First-principles data

a-SiO₂ slab with 4.1 surface OH per nm², reaction O-[C10H23Si]* + HfCl4 → O-HfCl3* + [C10H23Si]Cl at a full inhibitor layer of (dimethylamino)dimethyl(octyl)silane (bound by SiMe2(nOct)(NMe2) + H* → SiC10H23* + C2H7N; 2.8 per nm²), less one molecule per cell,, cell footprint 1.45 nm², gas pressure set to 10 Pa by transition-state theory on HSE06-D3(BJ)//r2SCAN+rVV10 (remark: not checked against measurements; an unconfirmed saddle; one patch of a glass that a learned potential made; the reference layer relaxed to a lower form; the slab has a lower form; with estimated vibrations) → common logarithm of the forward reaction rate coefficient (per second, from the adsorbed state) at 250 °C -9.0